Simulation summary

BeWH<sub>4</sub>CO<sub>4</sub> in P6<sub>3</sub>mc by r2SCAN+rVV10 => volume 10.8 Å³/atom
chalcopyrite BeSnAs2 in I-42d by r2SCAN => density 5.18 g/cm³, energy above competing phases -73 meV/atom, cohesive energy 3.45 eV/atom